DFT results

compound, space group, case, method, remark, result
monoclinic hafnium oxide, -, "arsenic replacing oxygen (As_O), O site, CN = 3 (Hf), d_avg = 2.08 Å, M = 0 μB (q = +1), 1 μB (q = 0)", HSE06, "it has rearranged away from the named sites; one charge is never the lowest (negative U); such barriers missed their lab check, and real ones can be far lower", "nonradiative electron capture barrier in the Marcus approximation, charge state +1 before capture 0.02 eV"
"SnO₂:Sb (P42/mnm, 4.17% of the Sn sublattice, [Sb] = 1.1×10²¹ cm⁻³)", -, "periodic neutral impurities, r2SCAN lattice of the undoped host, spin-orbit coupling neglected", r2SCAN, not checked against measurements, calculated Eg (undoped host) 1.787 eV
Y-doped tetragonal (P42/nmc) ZrO₂ with Y on 6.25% of cation sites and compensating vacancies on 1.56% of O sites, -, "on a (001) polar-phase template at 0% epitaxial strain, in its own energetically favored orientation, one Zr₃₀Y₂O₆₃ quasirandom configuration", r²SCAN+rVV10, this method missed its lab check, ΔE vs. polar Pca21 film 8.1 meV per formula unit
non-crystalline In–Ga–Zn oxide with [In]:[Ga]:[Zn] = 4:2:3, -, "O atom (bonded to 2 In, 1 Ga and 1 Zn; 3.55 Å from the defect) at interstitial H (charge +1; as a hydroxyl; nearest metals Zn at 2.4 Å, In at 2.5 Å, Zn at 2.6 Å, In at 2.7 Å and Ga at 3.0 Å)", r2SCAN, such values missed their lab check; a learned potential made the glass, C_Q (e²qQ/h) of ¹⁷O 2.36 MHz; EFG asymmetry parameter η 0.31
a shorted capacitor of wurtzite Al0.67Sc0.33N (0001) between Al(111) electrodes, -, "8 cation planes thick, ordered alloy with zigzag chains of the rarer cation, fcc Al strained to fit the film, abrupt single-domain model", RPBE on r²SCAN+rVV10 geometries, not checked against measurements; an electrode reconstructed, electric field in the film perpendicular to the interfaces (positive in the polarisation direction) 0.8 MV/cm
AuAl2, Fm-3m, 0.2 at.% excess Al, RPBE + dilute-defect thermodynamics, the same calculation in r2SCAN missed its lab check on diffusion in compounds, "Ea,eff(V_Al, 300 °C), formation plus migration 2.50 eV; Ea,eff(V_Au, 300 °C), formation plus migration 2.55 eV; Arrhenius activation energy of Al antisite-vacancy pair diffusion at 300 °C, including defect formation and migration 2.16 eV; Arrhenius activation energy of Au antisite-vacancy pair diffusion at 300 °C, including defect formation and migration 4.65 eV; apparent activation energy for interstitial-mediated diffusion at 300 °C, Al interstitial, formation plus migration 1.95 eV; apparent activation energy for interstitial-mediated diffusion at 300 °C, Au interstitial, formation plus migration 3.21 eV"
reaction Co(tmeda)* → Co(CH3N(CH2)CH2CH2N(CH3)CH3)* + H* on Co/Si-terminated CoSi(100), -, tmeda: tetramethylethylenediamine, harmonic transition-state theory on optB88-vdW//rev-vdW-DF2, the same calculation in rev-vdW-DF2 missed its lab check on barriers, "decadic logarithm of the forward rate coefficient in s⁻¹ at 200 °C 7.0; decadic logarithm of the forward rate coefficient in s⁻¹ at 300 °C 7.9; decadic logarithm of the forward rate coefficient in s⁻¹ at 400 °C 8.6; log10 of the reverse rate coefficient in s⁻¹ per surface site at 300 °C, for unit coverages of the reacting species 6.3"
"4H-SiC(0001), with one H on each top Si atom", -, "etch step (*C)3SiF + HF(g) → (*C)2SiF2 + *CH (HF breaking the Si-C back bond), 0.98 nm² cell", HSE06-D3(BJ)//r²SCAN+rVV10, not checked against measurements; on the hexagonally stacked one of this polytype's two terraces, E_ads = E(surface + reactant) − E(surface) − E(reactant) -0.24 eV; product energy relative to the separated reactants 0.93 eV
adsorbed PO on Ru(0001), -, -, r²SCAN+rVV10//rev-vdW-DF2, the same calculation in rev-vdW-DF2 missed its lab check, "E_form (ref. H₂O(g), PH₃(g), H₂(g)) -2.19 eV"
gaseous BCl(OH), -, name: chloro(hydroxo)boron, B2GP-PLYP-D3(BJ)//ωB97X-D3(BJ), not checked against measurements, VIE 8.68 eV; IE_ad 7.03 eV; vertical electron affinity 0.41 eV; AEA to a weakly bound anionic complex of fragments 1.91 eV; VDE of the anion (dissociated into weakly bound fragments) 4.54 eV
monoclinic ZrO2, P21/c, "Ti on Zr's site, charge +1, spin 1/2, about C1 symmetry, nucleus: Ti with 7 O at 1.86 to 2.29 Å, part of the defect, 2.07 Å from the atom with the most spin", DD-PBE0 on HSE06 geometries, "not checked against measurements; a lower, rearranged state exists", quadrupole coupling constant eQV_zz/h for titanium-47 16.0 MHz
W(CO)₆ adsorbed on a bare anatase TiO₂(101) slab, -, "intact molecule, surface coverage 0.86 nm^-2", r²SCAN+rVV10, -, deformation energy of the substrate 0.03 eV; adsorbate deformation energy 0.06 eV; interaction energy between the deformed adsorbate and the deformed surface -0.97 eV; nonlocal dispersion component of E_ads -0.47 eV
aqueous [Si(C2O4)2(OH)(H2O)]⁻, -, "octahedral, singlet, ligand bound by 4 carboxyl O; ligand, in any protonation state: oxalate", B3LYP-D4/C-PCM with no outer waters, -, min. Si–O bond length (ligand carboxyl O) 1.781 Å; largest distance from Si to a coordinated carboxyl O atom 1.813 Å; Si–OOH distance 1.679 Å; Si–O distance to the aqua ligand 1.902 Å
"AlN(0001), with three F for every four top Al atoms", -, "reaction AlCl* + F* + HCl(g) → AlCl2* + HF(g) at a top Al atom (originally bonded to 3 N and 3 F), 1.33 nm² supercell", ωB97M-V//r²SCAN+rVV10, not checked against measurements; the polar slab has an unscreened field, ΔE_rxn for the ligand-uptake step -0.06 eV
non-crystalline In–Ga–Zn oxide with [In]:[Ga]:[Zn] = 1:3:2, -, "Ga atom (bonded to 4 O; 3.77 Å from the defect) at an O vacancy holding one H (charge +1; as H on metal; the missing O was bonded to 1 In and 2 Ga; nearest metals Ga at 1.9 Å, Ga at 1.9 Å, In at 2.7 Å, Zn at 3.4 Å and In at 3.5 Å)", r2SCAN, such values missed their lab check; a learned potential made the glass, ⁷¹Ga quadrupole coupling constant (C_Q) 14.3 MHz; EFG asymmetry parameter η 0.25
pristine Cu(111), -, "ordered monolayer of the phosphonic acid C11H25O3P (R-PO(OH)2 → RPO3H* + ½ H2, R = undecyl), surface density 5.21 molecules per nm², 2 in each cell", rev-vdW-DF2, this kind of calculation missed its lab check, "monolayer thickness (top atom of the uncoated surface to top atom of the molecules, excluding H) 15.4 Å"
bond-breaking step that turns adsorbed Al(CH₃)Br into adsorbed Al(CH₃) plus bromine adatom on Al/Sc-terminated Al₃Sc(111), -, -, harmonic transition-state theory on RPBE//rev-vdW-DF2, -, "decadic logarithm of the forward rate coefficient in s⁻¹ at 200 °C 10.5; decadic logarithm of the forward rate coefficient in s⁻¹ at 300 °C 10.8; decadic logarithm of the forward rate coefficient in s⁻¹ at 400 °C 11.1; log10 of the reverse rate coefficient in s⁻¹ per surface site at 300 °C, for unit coverages of the reacting species 10.5"
α-quartz silica, "P3₂21, no. 154", "tin-vacancy pair (Sn_Si–V_O), N↑ − N↓ equivalent to 0 μB at q = 0 and 1 μB at q = -1", HSE06 + one-dimensional multiphonon theory, "such values missed their lab check badly, and real capture can be far faster", "direct non-radiative multiphonon capture cross-section for electrons at 300 K, defect initially in charge state 0 6.4e-15 cm²; direct non-radiative multiphonon capture cross-section for electrons at 150 K, defect initially in charge state 0 9.2e-15 cm²; direct non-radiative multiphonon capture cross-section for electrons at 450 K, defect initially in charge state 0 5.1e-15 cm²; direct multiphonon rate coefficient for electron capture at T = 300 K into the defect with initial charge q = 0 1.1e-07 cm³/s; activation energy of the electron capture cross-section near 300 K, charge state 0 -0.01 eV"
Ta_ad on Si/Ta-terminated C40-TaSi₂(112̄0), -, "unreconstructed, termination with the lowest surface energy", r²SCAN + transition-state theory with r²SCAN vibrations, this method missed its lab check on pure metals' adatoms; a lower path may exist; uses lower magnetic states in which it wasn't relaxed; this ideal face wouldn't be stable in equilibrium, "log10 of the in-plane defect diffusivity perpendicular to [001] in cm²/s at 300 °C -29.1; log10 of the mass-transfer surface diffusivity δs·Ds in cm^3/s across [001] at 100 °C, stoichiometric composition -64.4; log10 of the mass-transfer surface diffusivity δs·Ds in cm^3/s across [001] at 300 °C, stoichiometric composition -45.0; log10 of the mass-transfer surface diffusivity δs·Ds in cm^3/s across [001] at 400 °C, stoichiometric composition -39.6"
isolated system of one neutral tellurium atom and one neutral bismuth atom, -, "lowest state found, referenced to the free atoms", scalar-relativistic CCSD(T), "not checked against measurements; lacks spin-orbit coupling, which matters here", interatomic potential at 2 Å 4.207 eV; interatomic potential at 2.2 Å -0.082 eV
bare TiN(100) slab, -, "reaction acetone → C3H5O* + H* (by C-H scission, with the H going to the surface's N), 1.16 nm² surface unit cell, gas-phase pressure of 10 Pa", transition-state theory on r²SCAN+rVV10, "this method missed its lab check on sticking probabilities; its electronic state is in doubt; the product can fall back, so it assumes a further step that takes 1 s; with estimated vibrations", "lg(r_net / s⁻¹) per site, competing pathways excluded, T = 150 °C -4.7; lg(r_net / s⁻¹) per site, competing pathways excluded, T = 250 °C -5.8; lg(r_net / s⁻¹) per site, competing pathways excluded, T = 350 °C -7.0; lg(r_net / s⁻¹) per site, competing pathways excluded, T = 450 °C -7.9"
clean (110) surface of RuAl, -, "surface Ru atom (bonded to H, 6 Al and 4 Ru, and to C of the adsorbate; level with the adsorbate-free surface's top heavy atom) beside reacted SiMe3(NHSiMe3) (split into C5H16NSi2 (on Ru) and CH3 (on Ru)), θ = 1.00 nm⁻²", r²SCAN+rVV10, other products may be lower, Ru–H bond length 1.80 Å; shortest Ru–Al bond length 2.55 Å; maximum Ru–Al bond length 2.64 Å; minimum bond distance r_min(Ru–Ru) 2.84 Å; longest Ru–Ru bond length 3.04 Å; surface–adsorbate Ru–C bond length 2.28 Å
non-crystalline In–Ga–Zn oxide with [In]:[Ga]:[Zn] = 2:2:1, -, "O atom (bonded to 2 In and 1 Ga at 1.84 to 2.30 Å), melt-quench model no. 1, without defects", r²SCAN with semicore states, such values missed their lab check; a learned potential made the glass, C_Q (e²qQ/h) of ¹⁷O 5.18 MHz
gas-phase dissociation F3NO⁻ → NF3⁻ (much stretched) + O, -, -, ωB97M-V//ωB97X-D3(BJ), not checked against measurements, reaction energy for dissociation at 0 K 4.38 eV
non-crystalline In–Ga–Zn oxide with [In]:[Ga]:[Zn] = 1:2:1, -, "O atom (bonded to 1 Ga and 3 Zn; 2.85 Å from the defect) at an O vacancy (charge 0; the missing O was bonded to 1 In, 1 Ga and 1 Zn; nearest metals Ga at 1.6 Å, Zn at 1.8 Å, In at 2.0 Å, Zn at 3.4 Å and Ga at 3.5 Å)", r2SCAN, such values missed their lab check; a learned potential made the glass, C_Q (e²qQ/h) of ¹⁷O -1.13 MHz; EFG asymmetry parameter η 0.07
amorphous InGaZnO4, -, "Ga atom (neighbours O at 1.79, 1.85 and 1.86 Å; H at 1.61 Å; nearest metal Zn at 2.97 Å; 1.61 Å from the defect) at an O vacancy holding one H (charge +1; as H on metal; the missing O was bonded to 2 Ga and 1 Zn; nearest metals Ga at 1.8 Å, Zn at 2.0 Å, Ga at 2.8 Å, In at 2.9 Å and In at 3.4 Å)", LAK on r²SCAN geometries, such values missed their lab check; a learned potential made the glass; includes a lasting rearrangement of the glass, ⁷¹Ga quadrupole coupling constant (C_Q) -13.1 MHz; EFG asymmetry parameter η 0.06
"adsorbate-free Ru(0001) against model SiOCH (methylated a-SiO₂, 2.8 Si-bound CH₃ and 1.4 OH per square nanometre)", -, "initial uptake of bis(cyclopentadienyl)ruthenium after the inhibitor (dimethylamino)trimethylsilane (100 Pa; a full layer wherever it stays), 10 Pa precursor partial pressure", transition-state theory on rev-vdW-DF2//r²SCAN+rVV10 (no better than guessing on published processes), "this method missed its lab check on sticking probabilities; first steps on ideal surfaces, not a film's selectivity; one patch of a glass that a learned potential made; the slab may have a lower form; this approach missed its lab check on selectivity; uptake on Ru(0001) may be too high", orders of magnitude by which uptake on Ru(0001) is faster than on SiOCH at 150 °C 27.7; orders of magnitude by which uptake on Ru(0001) is faster than on SiOCH at 250 °C 21.5; orders of magnitude by which uptake on Ru(0001) is faster than on SiOCH at 350 °C 17.4
"Pt(MeCp)Me3 adsorbed on Mo(110), with half a layer of O in threefold hollows (2×1)", -, "intact molecule, surface coverage 0.89 nm^-2", vdW-DF2, not checked against measurements, Ead (negative values indicate attraction to the surface) -0.75 eV
wurtzite GaN with Nd on 25% of the cation sites, -, "stress-free, one quasi-random Ga36Nd12N48 cell", r2SCAN, not checked against measurements, static relative permittivity εr normal to c at constant strain 12.69; static relative permittivity εr along c at constant strain 14.95
the aqueous cleavage of the Si-N bond of Si(NH2)3-NHSi(OH)3 (a cluster model of silicon nitride) by HF2⁻, -, "3 further explicit waters, etchant at 1 mol/L, associative path", ωB97M-V/SMD//B3LYP-D4, "this method missed its lab check; probably overstates the barrier, as another protonated group would leave first; ωB97M-V's Si-N barriers are far below those from measured etch rates", "gas-phase electronic contribution to ΔG‡ at 25 °C 59.0 kJ/mol; solvation part of ΔG_act (continuum model, T = 25 °C) -8.3 kJ/mol; vibrational zero-point term in the activation Gibbs energy at T = 25 °C -10.5 kJ/mol; thermal enthalpy contribution to the Gibbs free energy of activation at 25 °C -5.1 kJ/mol; entropic contribution (−TΔS‡) to the Gibbs free energy of activation at 25 °C 13.0 kJ/mol"
gas-phase reaction SiBr3CH3 → SiBr2CH2 + HBr, -, -, rev-vdW-DF2//PBE0-D3(BJ), -, reaction enthalpy at 298 K 308.7 kJ/mol
gas-phase ion-pair formation e⁻ + HfCp(OH)2 → Hf(OH)2⁺ + Cp⁻ + e⁻, -, -, r²SCAN-D4//ωB97X-D3(BJ), not checked against measurements, 0 K thermochemical threshold energy 8.99 eV